Compound & Symmetry & Method & Theoretical VBM–CBM gap [eV] \\
\hline
LiCa2ReO6 & Fm-3m, #225 & HSE06@PBE & 3.31 \\